At the ωB97M-V//ωB97X-D3(BJ) level, the gas-phase dissociation SiF2(NMe2) → SiF2 + NMe2 (remark: not checked against measurements) shows a bond dissociation energy at 0 K of 1.86 eV.
According to B2GP-PLYP-D3(BJ)//ωB97X-D3(BJ), vapor-phase ZnCl(OCH₂CF₃) splitting into neutral ZnCl and OCH₂CF₃ fragments (remark: not checked against measurements) has a bond dissociation energy at 0 K of 3.76 eV.